Computed values

With PET-OMat-S (machine-learned potential), we obtain for orthorhombic Cd2Li2Pd3Pt9 (Fmm2) a VRH shear modulus G of 49.63 GPa, an E_VRH of 135.5 GPa, a highest phonon frequency at q = 0 for the cell used in the calculation of 356.6 cm^-1 and a mixing energy relative to LiPt6Cd and LiPd6Cd in the P4/mmm structure of -5.166 meV per atom.

With rev-vdW-DF2, we obtain for hexagonal Mo3S8Sn (P-6m2) a N(E) within ~0.4 eV of E_F of 0.090 states/eV per atom.